Simulation summary

| compound | method | remark | adsorption energy from the free atom (negative if bound) [eV] |
|---|---|---|---|
| one adsorbed P atom on an Mo(100) substrate | GGA-PBEsol | not checked against measurements | -7.410 |